| compound | symmetry | theory | mixing enthalpy with respect to P63/mmc Zr₂S and P63/mmc Zr₂Se [meV/atom] |
|---|---|---|---|
| Zr8Se3S | Imm2 | r2SCAN meta-GGA | 6.204 |